DFT results

bare Mo(110) versus amorphous Si₃N₄ with 4.3 NH₂ and 4.3 NH per nm², initial uptake of Mo(C6H6)2 after the inhibitor (dimethylamino)trimethylsilane (100 Pa; a full layer wherever it stays), p_precursor = 10 Pa by transition-state theory on rev-vdW-DF2//r²SCAN+rVV10 (no better than guessing on published processes) (remark: this method missed its lab check on sticking probabilities; first steps on ideal surfaces, not a film's selectivity; one patch of a glass that a learned potential made; the limits are for a further step that takes 1 s or no time; the slab has a lower form; this approach missed its lab check on selectivity; uptake on Mo(110) is rough; uptake on Si3N4 may be too low) -> lower limit of log_10[R_uptake(Mo(110))/R_uptake(Si₃N₄)] at 150 °C 8.8, lower limit of log_10[R_uptake(Mo(110))/R_uptake(Si₃N₄)] at 250 °C 7.1, lower limit of log_10[R_uptake(Mo(110))/R_uptake(Si₃N₄)] at 350 °C 6.0, upper limit of the common logarithm of the uptake rate on Mo(110) divided by that on Si₃N₄, 150 °C 12.3, upper limit of the common logarithm of the uptake rate on Mo(110) divided by that on Si₃N₄, 250 °C 9.9, upper limit of the common logarithm of the uptake rate on Mo(110) divided by that on Si₃N₄, 350 °C 8.2